DFT results

Task: estimate the a collision-limit estimate on PBE0-D3(BJ) result for the gas-phase reaction AgCl(NMe3) → AgCl + NMe3 (remark: not checked against measurements).
Answer: log10 of an upper bound on the high-pressure rate constant in s⁻¹ (200 °C) 3.8, log10 of an upper bound on the high-pressure rate constant in s⁻¹ (300 °C) 6.3 and log10 of an upper bound on the high-pressure rate constant in s⁻¹ (400 °C) 8.0

Task: estimate the a collision-limit estimate on PBE0-D3(BJ) result for the gas-phase reaction As(NMe2) → As + NMe2 (remark: not checked against measurements; a ground state's spin is unsure).
Answer: log10 of an upper bound on the high-pressure rate constant in s⁻¹ (200 °C) -6.0, log10 of an upper bound on the high-pressure rate constant in s⁻¹ (300 °C) -2.0 and log10 of an upper bound on the high-pressure rate constant in s⁻¹ (400 °C) 0.8